Task: estimate the r2SCAN result for Al4Ta11 in P2/m.
Answer: average volume of tantalum atoms by Bader partitioning 18.4 Å^3 and average volume of aluminum atoms by Bader partitioning 14.3 Å^3

Q: What does r2SCAN give for Ca2Au2Ga3 in C2/m?
A: The average volume of calcium atoms by Bader partitioning is 14.0 Å^3, the average volume of gold atoms by Bader partitioning is 28.1 Å^3 and the average volume of gallium atoms by Bader partitioning is 19.9 Å^3.

Task: estimate the r2SCAN result for Ga4La2Ni3Rh in P-4m2.
Answer: average volume of lanthanum atoms by Bader partitioning 21.0 Å^3, average volume of nickel atoms by Bader partitioning 16.3 Å^3, average volume of rhodium atoms by Bader partitioning 20.2 Å^3 and average volume of gallium atoms by Bader partitioning 16.2 Å^3

Q: What does r2SCAN give for BaO3Ti in C2/m?
A: The average volume of barium atoms by Bader partitioning is 25.4 Å^3, the average volume of titanium atoms by Bader partitioning is 7.8 Å^3 and the average volume of oxygen atoms by Bader partitioning is 16.3 Å^3.

Task: estimate the r2SCAN result for Ag2Au4Ga in C2/m.
Answer: average volume of silver atoms by Bader partitioning 17.1 Å^3, average volume of gold atoms by Bader partitioning 19.6 Å^3 and average volume of gallium atoms by Bader partitioning 12.7 Å^3

Task: estimate the r2SCAN result for CCr2Ge2Sc2 in I4/mmm.
Answer: average volume of scandium atoms by Bader partitioning 11.5 Å^3, average volume of chromium atoms by Bader partitioning 10.5 Å^3, average volume of germanium atoms by Bader partitioning 27.1 Å^3 and average volume of carbon atoms by Bader partitioning 11.4 Å^3

Task: estimate the r2SCAN result for Pd12Pt3Ag in P4/mmm.
Answer: average volume of palladium atoms by Bader partitioning 14.7 Å^3, average volume of platinum atoms by Bader partitioning 16.9 Å^3 and average volume of silver atoms by Bader partitioning 14.9 Å^3

Task: estimate the r2SCAN+rVV10 result for ordered In0.75Al0.25Sb in P-43m.
Answer: average volume of indium atoms by Bader partitioning 27.2 Å^3, average volume of aluminum atoms by Bader partitioning 10.9 Å^3 and average volume of antimony atoms by Bader partitioning 43.3 Å^3

Q: What does r2SCAN give for Cu3Mg2Rh in R-3m?
A: The average volume of magnesium atoms by Bader partitioning is 6.2 Å^3, the average volume of rhodium atoms by Bader partitioning is 25.8 Å^3 and the average volume of copper atoms by Bader partitioning is 16.2 Å^3.

Task: estimate the r2SCAN result for TaFe6Al5 in P2/m.
Answer: average volume of tantalum atoms by Bader partitioning 14.2 Å^3, average volume of iron atoms by Bader partitioning 17.1 Å^3 and average volume of aluminum atoms by Bader partitioning 6.9 Å^3

Q: What does r2SCAN+rVV10 give for CI5Sc3 in P-1?
A: The average volume of scandium atoms by Bader partitioning is 11.7 Å^3, the average volume of carbon atoms by Bader partitioning is 14.7 Å^3 and the average volume of iodine atoms by Bader partitioning is 44.1 Å^3.

Task: estimate the r2SCAN+U+rVV10 result for Ag2Cl6MnNa2 in C2/m.
Answer: average volume of sodium atoms by Bader partitioning 8.8 Å^3, average volume of silver atoms by Bader partitioning 19.4 Å^3, average volume of manganese atoms by Bader partitioning 11.4 Å^3 and average volume of chlorine atoms by Bader partitioning 29.0 Å^3

Q: What does r2SCAN give for In7Sn2 in P-31m?
A: The average volume of indium atoms by Bader partitioning is 26.1 Å^3 and the average volume of tin atoms by Bader partitioning is 28.3 Å^3.

Q: What does r2SCAN give for La6Pd6P17 in I-43m?
A: The average volume of lanthanum atoms by Bader partitioning is 21.9 Å^3, the average volume of palladium atoms by Bader partitioning is 19.4 Å^3 and the average volume of phosphorus atoms by Bader partitioning is 19.2 Å^3.

Q: What does r2SCAN give for Ga31Mo6 in P-1?
A: The average volume of molybdenum atoms by Bader partitioning is 16.3 Å^3 and the average volume of gallium atoms by Bader partitioning is 17.5 Å^3.

Q: What does r2SCAN+U give for Nb2O6Ti in C2?
A: The average volume of titanium atoms by Bader partitioning is 7.9 Å^3, the average volume of niobium atoms by Bader partitioning is 9.7 Å^3 and the average volume of oxygen atoms by Bader partitioning is 12.4 Å^3.

Task: estimate the r2SCAN result for Au2In2Sr in Pnma.
Answer: average volume of strontium atoms by Bader partitioning 20.1 Å^3, average volume of gold atoms by Bader partitioning 29.4 Å^3 and average volume of indium atoms by Bader partitioning 22.6 Å^3

Task: estimate the r2SCAN+rVV10 result for Cs2HgBr4 in Pnma.
Answer: average volume of cesium atoms by Bader partitioning 40.1 Å^3, average volume of mercury atoms by Bader partitioning 25.9 Å^3 and average volume of bromine atoms by Bader partitioning 41.9 Å^3

Task: estimate the r2SCAN result for PdSbSn in F-43m.
Answer: average volume of palladium atoms by Bader partitioning 20.2 Å^3, average volume of tin atoms by Bader partitioning 23.2 Å^3 and average volume of antimony atoms by Bader partitioning 26.7 Å^3

Q: What does r2SCAN+rVV10 give for ordered Cs0.5Rb0.5HgCl3 in C2/c?
A: The average volume of cesium atoms by Bader partitioning is 38.7 Å^3, the average volume of rubidium atoms by Bader partitioning is 28.0 Å^3, the average volume of mercury atoms by Bader partitioning is 22.8 Å^3 and the average volume of chlorine atoms by Bader partitioning is 33.4 Å^3.

Q: What does r2SCAN give for CoIr4Rh3 in C2/m?
A: The average volume of cobalt atoms by Bader partitioning is 9.9 Å^3, the average volume of rhodium atoms by Bader partitioning is 13.3 Å^3 and the average volume of iridium atoms by Bader partitioning is 14.9 Å^3.

Q: What does r2SCAN give for Ag2IrLa6 in P21/c?
A: The average volume of lanthanum atoms by Bader partitioning is 31.9 Å^3, the average volume of iridium atoms by Bader partitioning is 32.6 Å^3 and the average volume of silver atoms by Bader partitioning is 36.9 Å^3.

Q: What does r2SCAN give for Al4CoIrNi2 in R-3m?
A: The average volume of cobalt atoms by Bader partitioning is 18.7 Å^3, the average volume of nickel atoms by Bader partitioning is 16.0 Å^3, the average volume of iridium atoms by Bader partitioning is 26.7 Å^3 and the average volume of aluminum atoms by Bader partitioning is 5.2 Å^3.

Task: estimate the r2SCAN result for K2O26PdS8 in P-1.
Answer: average volume of potassium atoms by Bader partitioning 20.4 Å^3, average volume of palladium atoms by Bader partitioning 18.5 Å^3, average volume of sulfur atoms by Bader partitioning 4.1 Å^3 and average volume of oxygen atoms by Bader partitioning 16.7 Å^3

Task: estimate the r2SCAN+rVV10 result for BiSe6Y3 in P21/m.
Answer: average volume of yttrium atoms by Bader partitioning 15.3 Å^3, average volume of bismuth atoms by Bader partitioning 23.4 Å^3 and average volume of selenium atoms by Bader partitioning 33.3 Å^3

Q: What does r2SCAN+rVV10 give for AgBiS3Sn in P21/m?
A: The average volume of silver atoms by Bader partitioning is 18.1 Å^3, the average volume of bismuth atoms by Bader partitioning is 22.2 Å^3, the average volume of tin atoms by Bader partitioning is 23.5 Å^3 and the average volume of sulfur atoms by Bader partitioning is 27.3 Å^3.

Task: estimate the r2SCAN+U result for F5MoRa in P212121.
Answer: average volume of radium atoms by Bader partitioning 27.1 Å^3, average volume of molybdenum atoms by Bader partitioning 12.5 Å^3 and average volume of fluorine atoms by Bader partitioning 14.2 Å^3

Q: What does r2SCAN give for Li3Mn3S8V in R-3m?
A: The average volume of lithium atoms by Bader partitioning is 3.6 Å^3, the average volume of manganese atoms by Bader partitioning is 9.7 Å^3, the average volume of vanadium atoms by Bader partitioning is 9.2 Å^3 and the average volume of sulfur atoms by Bader partitioning is 25.8 Å^3.

Q: What does r2SCAN+rVV10 give for CeOBr2 in P21/m?
A: The average volume of cerium atoms by Bader partitioning is 17.1 Å^3, the average volume of oxygen atoms by Bader partitioning is 12.8 Å^3 and the average volume of bromine atoms by Bader partitioning is 34.3 Å^3.

Task: estimate the r2SCAN result for La3BiO4Se3 in Amm2.
Answer: average volume of lanthanum atoms by Bader partitioning 20.0 Å^3, average volume of bismuth atoms by Bader partitioning 19.1 Å^3, average volume of oxygen atoms by Bader partitioning 14.3 Å^3 and average volume of selenium atoms by Bader partitioning 31.0 Å^3

Q: What does r2SCAN+rVV10 give for C12H24Al2F12N24Zn3 in R-3?
A: The average volume of zinc atoms by Bader partitioning is 9.2 Å^3, the average volume of aluminum atoms by Bader partitioning is 3.0 Å^3, the average volume of carbon atoms by Bader partitioning is 7.0 Å^3, the average volume of nitrogen atoms by Bader partitioning is 14.4 Å^3, the average volume of hydrogen atoms by Bader partitioning is 3.3 Å^3 and the average volume of fluorine atoms by Bader partitioning is 14.5 Å^3.

Task: estimate the r2SCAN result for Ge3La2Pd4Zn in P-4m2.
Answer: average volume of lanthanum atoms by Bader partitioning 21.8 Å^3, average volume of palladium atoms by Bader partitioning 20.5 Å^3, average volume of zinc atoms by Bader partitioning 14.4 Å^3 and average volume of germanium atoms by Bader partitioning 18.0 Å^3